crystal	case	method	remark	result
chlorine-terminated Si(110) surface	reaction SiH4(g) + Cl* → SiH3* + HCl(g) (exchange with a surface group; the two bonds swap partners) at a surface Si atom, cell cross-section 1.25 nm² parallel to the surface	r²SCAN+rVV10	not checked against measurements; includes the strain of a crowded layer	adsorption energy before reaction (negative if bound) -0.15 eV; reaction energy (from the separated reactants to the separated products) 0.67 eV; reaction energy (from the separated reactants to the adsorbed products, before desorption) 0.48 eV; desorption energy of the gaseous product 0.19 eV
OH-terminated α-cristobalite SiO2(101), 4.9 single SiOH/nm²	reaction O-SiH(NMe2)2* + N2O → O-Si(NMe2)2(OH)* + N2 (oxidant's insertion; following O-H* + SiH(NMe2)3 → O-SiH(NMe2)2* + HNMe2; the grafted Si is bonded to one O of the surface), cell cross-section 1.63 nm² parallel to the surface	rev-vdW-DF2//r²SCAN+rVV10	not checked against measurements	adsorption energy before reaction (negative if bound) -0.28 eV; reaction energy (from the separated reactants to the separated products) -3.65 eV; reaction energy (from the separated reactants to the separated products, at the best site found) -3.87 eV; reaction energy (from the separated reactants to the adsorbed products, before desorption) -3.79 eV; desorption energy of the gaseous product 0.14 eV